Ag1 Mg1 O2 P1 S2 (space group C2) | PBEsol | enthalpy of formation: -1.31 eV/atom
Pd2CuSn4 (space group R-3m) | PBEsol | enthalpy of formation: -0.35 eV/atom
Cd1 Ce1 Zn1 (space group P-62m) | PBEsol | enthalpy of formation: -0.19 eV/atom
Bi3 Cl1 O4 (space group P4/mmm) | AM05 | enthalpy of formation: -1.23 eV/atom
I4 In1 Na2 Tl1 (space group Imma) | PBEsol | enthalpy of formation: -1.02 eV/atom
Ca2 Ir1 Rh1 Zn4 (space group Amm2) | r2SCAN | enthalpy of formation: -0.41 eV/atom
Li5 Pt1 (space group C2/m) | PBEsol | enthalpy of formation: -0.23 eV/atom
MgMnCu4Zn2 (space group P4/mmm) | PET-OMat-S (machine-learned potential) | enthalpy of formation: -0.05 eV/atom